Computed values

According to HSE06-D3(BJ)//r²SCAN+rVV10, a full inhibitor layer of acetic acid (bound by AcOH + OH* → C2H3O2* + H2O) on a-Ta2O5 with an OH site density of 4.7 sites/nm² (1.27 nm² slab cell, inhibitor loading 3.9 molecules/nm²) (remark: r2SCAN+rVV10 missed its lab check on layers' densities and losses; one patch of a glass that a learned potential made; the slab has a lower form) has a mean ΔEr per molecule of -0.30 eV and a reaction energy for returning the most weakly bound molecule to the layer of -0.16 eV.
According to RPBE, an ordered alloy with Ga substituting for 1 of 16 Si atoms in Si in Fd-3m (electrically neutral F-43m cell of Si15Ga, shear loading along [11-2] on (111), fully relaxed apart from the imposed shear) has a τ_true(γ = 1.4%) of 0.52 GPa, a τ_true(γ = 3.5%) of 1.30 GPa, a τ_true(γ = 7%) of 2.63 GPa, a τ_true(γ = 10.5%) of 3.91 GPa, a τ_true(γ = 14%) of 5.07 GPa and a τ_true(γ = 17.5%) of 5.98 GPa.
According to DFT-r2SCAN, an H atom (neighbours Zn at 1.90 Å (which has 4 O), In at 1.91 Å (4 O); nearest O at 2.70 and 2.75 Å) at an O vacancy holding one H (charge +1; as H on metal; the missing O was bonded to 1 In, 2 Ga and 1 Zn; nearest metals Zn at 2.0 Å, Ga at 2.2 Å, In at 2.3 Å, Zn at 3.3 Å and Ga at 3.4 Å) in amorphous InGaZnO4 (remark: such values missed their lab check, which had only other elements; a learned potential made the glass; includes a lasting rearrangement of the glass) has a ²H quadrupolar coupling constant (C_Q) of 0.046 MHz and a quadrupolar asymmetry parameter ηQ of 0.10.
According to rev-vdW-DF2, Br in place of one Sc atom 4.8 Å below the Sc-terminated ScSi(010) surface (axes c < a < b, Br relaxes off the site) (remark: this method missed its lab check on pure metals; run without spin, though it may be magnetic; metastable, as a structure with a displaced host atom lies lower) has an E_f(Br_Sc) vs. HBr(g) − 0.5 H2(g) and solid Sc of 3.53 eV.